TaW [P4/nmm]; LDA; theoretical band gap 0.00 eV
BaOsRuO6 [No. 149]; HSE06 (remark: doubtful); theoretical band gap 1.31 eV
TaW2MoN4 [Amm2]; PBEsol+DMFT; theoretical band gap 0.00 eV
MnFe2Ni3 [P2/m]; PBEsol+DMFT; theoretical band gap 0.00 eV
La6Sb2AsTe3 [C2/m]; N12; theoretical band gap 0.00 eV
LuGeTe3 [No. 162]; ωB97X; theoretical band gap 5.07 eV
MgY2ScN [P4/mmm]; HISS; theoretical band gap 0.00 eV
Ag2Cu2TiS4 [No. 121]; r²SCAN+SOC; theoretical band gap 1.72 eV
ZrTiSnS6 [No. 8]; HSE06+D3(BJ); theoretical band gap 1.06 eV
rock-salt BaTe [Fm-3m]; CAM-B3LYP; theoretical band gap 5.06 eV
Na2SrOsO6 [No. 225]; HSE06; theoretical band gap 2.02 eV
MnCu4In [No. 216], +3% uniaxial strain along [110]; r2SCAN; theoretical band gap 0.00 eV
Ta2W2Cu [No. 139]; HISS; theoretical band gap 0.00 eV
CoPt3O6 [Cmmm]; HSE06 (remark: not the ground state); theoretical band gap 1.28 eV
Ta4Cr [No. 166], on the lattice of V4Cr; LDA; theoretical band gap 0.00 eV
TiSnPtSe6 [No. 149]; HSE06; theoretical band gap 0.82 eV
Sc3Zn2Cd [No. 123]; HSEsol; theoretical band gap 0.00 eV
PbO2 [P42/mnm], on the lattice of SnO2; TM (remark: doubtful: the gap is so narrow that the bands may be crossed or inverted); theoretical band gap 0.13 eV [experimental value: unstrained PbO2 (β, P42/mnm): optical gap 1.7 eV]
As2Se3 [P-3m1], +1.6% biaxial strain in the (0001) plane; LDA; theoretical band gap 0.25 eV [experimental value: unstrained As2Se3 (amorphous): optical gap 1.75 eV (approximate)]
ordered Mg0.5Zn0.5O [No. 186], at 1.5 GPa; HSE06; theoretical band gap 3.34 eV [experimental value: Mg0.5Zn0.5O (alloy): band gap 4.5 eV (film, metastable solid solution)]
PtFe2Pd [No. 123]; r²SCAN+SOC; theoretical band gap 0.00 eV
Ba2HfS2Te2 [I4/mmm]; HSE06; theoretical band gap 0.85 eV
FeSn2 (iron distannide) [No. 123]; optB88-vdW; theoretical band gap 0.00 eV
Zr2CuSn [No. 123], on the lattice of Ti2CuSn; HSE12s; theoretical band gap 0.00 eV
BeZn3SeTeS2 [Pmm2]; DD-RSH-CAM; theoretical band gap 2.41 eV
Mg2CuGaSe4 [No. 121], +0.8% uniaxial strain along [110]; HISS+SOC; theoretical band gap 2.60 eV
HgPbSn2S3Se [No. 6]; SOGGA; theoretical band gap 0.00 eV
BaSrSn2Te4 [No. 10]; HISS+SOC; theoretical band gap 1.66 eV
LaAuZnP2 [No. 156]; r2SCAN (remark: doubtful: the gap is so narrow that the bands may be crossed or inverted); theoretical band gap 0.09 eV
Ga3NAs2 [No. 156]; HSE06; theoretical band gap 0.00 eV
gahnite (zinc aluminate); TPSSh; theoretical band gap 5.20 eV
CaPdP [No. 194]; PBEsol; theoretical band gap 0.00 eV